compound, method, transition-state Ti–N bond length for the bond being broken [Å], magnitude of the TS imaginary frequency with the slab atoms held fixed [cm-1], net Bader charge on the adsorbate in the activated complex [e], "ZPE correction to Ea,fwd [eV]"
the reaction Ti(HN(CH3)2)(N(CH3)2)N* → Ti(N(CH3)2)N* + HN(CH3)2* on N/Ti-terminated TiN(100), rev-vdW-DF2, 3.75, 45, -0.30, -0.06